First-principles data

When O vacancy with added N near the amorphous Al2O3/amorphous InGa3Zn2O8 interface (within non-crystalline InGa3Zn2O8, 0.8 Å from interface no. 2) is calculated with TASK (remark: one site in one model; a metastable level in HSE06; the same calculation in HSE06 missed its lab check), the defect level (+1/0) above E_V of a-InGa3Zn2O8 is 1.19 eV and the defect level (0/-1) above E_V of a-InGa3Zn2O8 is 1.49 eV.

When an O vacancy with added 2 H near the interface of amorphous HfO2 on amorphous InGa3Zn2O8 (5.8 Å into the amorphous HfO2 from interface 1) is calculated with HISS (remark: one site in one model; a metastable level in HSE06; the passivant doesn't stay bonded at the defect; the same calculation in HSE06 missed its lab check), the defect level (+3/+2) above E_V of a-InGa3Zn2O8 is 1.99 eV.